Simulation summary

compound & space group & system & functional & remark & result & experiment \\
\hline
SrAg2SnS4 & I222 & under uniaxial strain of -1.6% in the [010] direction & BLYP & - & E_strained − E_unstrained 0.223 meV/atom; uniaxial stress (+ tensile, − compressive) -0.163 GPa & - \\
In3Ga4SbAs6 & R3m & -1% biaxial strain in the (0001) plane & PBEsol & - & volume per atom 25.5 Å^3/atom & - \\
CsAu2Br3 & Cmcm & - & PBEsol & without LO-TO splitting & highest-frequency Γ mode without LO–TO splitting 201 cm^-1 & - \\
CuAl & Pm-3m & - & r2SCAN & - & crystallographic density D_x 5.822 g/cm³; nearest-neighbor distance averaged over all atoms 2.560 Å; a-axis length 2.956 Å; shortest interatomic distance involving Cu 2.560 Å & CuAl (η, C2/m): density = 5.31 g/cm³ \\
Ti3Nb2VGeSi2 & Amm2 & - & HSE06 & - & calculated band gap 0.00 eV & - \\
CoRh4Ni2Cu & P4mm & - & PET-OMat-S (machine-learned potential) & - & frequency of the lowest Γ-point optical mode (negative values denote imaginary frequencies) 70.54 cm^-1 & - \\
In6P4AsSb & P3m1 & (0001) biaxial strain, ε = -2% & r2SCANh & - & calculated direct band gap 0.206 eV & - \\
Ta2MoSe2Te4 & P3m1 & - & r2SCAN+rVV10 & - & volume per atom 25.9 Å^3/atom & - \\